Ni2Cu3, (001) film, ~12 Å thick ({110} of the parent cubic lattice)
functional: PBE
remark: doubtful
DOS near E_F (about ±0.2 eV): 0.853 states/eV per atom